[rSCAN] Au3Cu4Si in P4/mmm: average DOS within approximately ±0.2 eV of the Fermi level = 0.281 states/eV per atom
[HSE06] TiCu3 in Pm-3m (remark: doubtful: the run may have ended in a false, metastable or unconverged electronic or spin state): average DOS within approximately ±0.2 eV of the Fermi level = 0.626 states/eV per atom, spin polarization near EF = 36.32 %
[HSEsol] NiAs-type VS in P6_3/mmc, No. 194, at 10 GPa: average DOS within approximately ±0.2 eV of the Fermi level = 0.530 states/eV per atom, mean carrier speed at the Fermi energy = 5.345 10⁵ m/s
[PBEsol] Ba3IrO5 in Immm, No. 71: average DOS within approximately ±0.2 eV of the Fermi level = 0.312 states/eV per atom
[HSE12s] CoGe in P6_3/mmc, No. 194, hexagonal wurtzite as starting point: average DOS within approximately ±0.2 eV of the Fermi level = 0.517 states/eV per atom, mean carrier speed at the Fermi energy = 5.558 10⁵ m/s
[PBEsol] HgRu2P in Cmcm, No. 63: average DOS within approximately ±0.2 eV of the Fermi level = 0.760 states/eV per atom
[PBEsol] BaVMnP2 in I-4m2, No. 119, (001) biaxial strain, ε = -2.25%: average DOS within approximately ±0.2 eV of the Fermi level = 0.565 states/eV per atom, spin polarization near EF = -20.31 %, highest spin moment of any atom = 1.493 Bohr magnetons, E(ε) − E(0) = 4.025 meV atom⁻¹, mean in-plane normal stress in the tension-positive convention = -1.512 GPa
[rSCAN] Sn6SiC in P3m1: average DOS within approximately ±0.2 eV of the Fermi level = 0.237 states/eV per atom
[HSEsol] Pt4Pd4Ga in I4/mmm, No. 139: average DOS within approximately ±0.2 eV of the Fermi level = 0.667 states/eV per atom
[HSE06] AuAg4 in Immm: average DOS within approximately ±0.2 eV of the Fermi level = 0.212 states/eV per atom
[HSE12] SbO2 in I4_1/amd, No. 141: average DOS within approximately ±0.2 eV of the Fermi level = 0.133 states/eV per atom
[vdW-DF-cx] La2Pd2Au3 in C2/m, No. 12, (010) biaxial strain, ε = +1.5%: average DOS within approximately ±0.2 eV of the Fermi level = 0.443 states/eV per atom
[rVV10] CaRuAs in P4/nmm, No. 129, cell parameters taken from BaRuAs: average DOS within approximately ±0.2 eV of the Fermi level = 0.669 states/eV per atom, second-order elastic constant C11 = 81.97 GPa, second-order elastic constant C12 = 14.22 GPa, second-order elastic constant C13 = -9.12 GPa, second-order elastic constant C33 = -9.09 GPa, second-order elastic constant C44 = 0.96 GPa
[rev-vdW-DF2] WV2S4Se2 in P-6m2, No. 187, cell parameters taken from WTa2S4Se2: average DOS within approximately ±0.2 eV of the Fermi level = 0.479 states/eV per atom, spin polarization near EF = -57.69 %, highest spin moment of any atom = 0.764 Bohr magnetons
[HSE06] h-TiAl2: average DOS within approximately ±0.2 eV of the Fermi level = 0.295 states/eV per atom
[N12] ordered SrAgP0.5Sb0.5 in P-6m2, No. 187, at 1 GPa: average DOS within approximately ±0.2 eV of the Fermi level = 0.052 states/eV per atom
[rev-vdW-DF2] BaCu2Bi4 in Cmmm, No. 65, (010) biaxial strain, ε = -1.6%: average DOS within approximately ±0.2 eV of the Fermi level = 0.504 states/eV per atom, E(ε) − E(0) = 4.163 meV atom⁻¹, mean in-plane normal stress in the tension-positive convention = -1.465 GPa
[WC] Sc2SiSe in R-3m, +3% uniaxial strain along [11-20]: average DOS within approximately ±0.2 eV of the Fermi level = 0.239 states/eV per atom, mean carrier speed at the Fermi energy = 4.872 10⁵ m/s
[r2SCAN] Ti3Mo in Imma, No. 74 (remark: doubtful: the average over energy may be far from the value at the Fermi level itself, and can even change the other way): average DOS within approximately ±0.2 eV of the Fermi level = 1.066 states/eV per atom
[PBEsol] Cr2Ru in Fd-3m, at 1.5 GPa: average DOS within approximately ±0.2 eV of the Fermi level = 0.760 states/eV per atom
[PBEsol] Eu2BiSb2 in Immm, No. 71, +2% [010] uniaxial strain, lateral dimensions fixed: average DOS within approximately ±0.2 eV of the Fermi level = 2.102 states/eV per atom, spin polarization near EF = 84.09 %, highest spin moment of any atom = 6.518 Bohr magnetons, E(ε) − E(0) = 3.004 meV atom⁻¹, uniaxial normal stress (compression negative) = 1.717 GPa
[v2-sregTM] 1T-MoS2, at 2 GPa: average DOS within approximately ±0.2 eV of the Fermi level = 0.414 states/eV per atom, mean carrier speed at the Fermi energy = 3.966 10⁵ m/s
[LDA] Rh3Ni in R-3m, No. 166, cell parameters taken from Co3Ni: average DOS within approximately ±0.2 eV of the Fermi level = 1.231 states/eV per atom, mean carrier speed at the Fermi energy = 4.355 10⁵ m/s, highest spin moment of any atom = 0.000 Bohr magnetons
[r²SCAN+rVV10] WSnPtS6 in P3m1, No. 156, cell parameters taken from VSnPtS6: average DOS within approximately ±0.2 eV of the Fermi level = 0.178 states/eV per atom